Simulation summary

r²SCAN's bands with HSE06's correction to the gap (without spin-orbit coupling) predicts that PbSn2GeTe4 (Cm) (temperature: 600, doping: 19) has a calculated band gap of the band structure used (negative for band overlap) of 0.64 eV.